First-principles data

GdNiC2 (Amm2); r²SCAN, Reuss's bound at 300 K; bulk modulus in the Reuss approximation at T = 300 K from the r2SCAN meta-GGA 146.9 GPa